Calculations on Ba8P5At (I-4) with r²SCAN+rVV10 yield an effective hole mass parallel to the ab plane of 1.6 m_0 and a hole mass parallel to the c-axis of 0.58 m_0.
Calculations on Ba3Ag3Ga8 (Immm) with r²SCAN yield a Ga–Ga nearest-neighbor distance of 2.69 Å, a distance between the nearest silver and gallium atoms of 2.72 Å and a distance between the nearest barium and gallium atoms of 3.32 Å.
With r²SCAN+rVV10, we obtain for CuMgCl₄ (P2₁/c) a volume of 21 Å3/atom.
With r²SCAN, we obtain for Sr2IrGe (Amm2) a free-carrier plasma frequency of 3.48 eV, a root-mean-square Fermi velocity of 5.28 ×10⁵ m/s, a product of resistivity and mean free path of 22.7 ×10⁻¹⁶ Ω m², a minimum plasma frequency of 1.69 eV, a max. plasma freq. of 5.51 eV and an electrical resistivity times electron mean free path (ρ·λ) for transport along the best axis of 9.66 ×10⁻¹⁶ Ω m².